According to TM, MgPb₄Te₂S₂Se (space group C2/m) (remark: doubtful: it includes the strain energy of another functional's geometry) has an energy of mixing from MgPb4S4Se and MgPb4Te4Se in the C2/m structure of 29.06 meV/atom.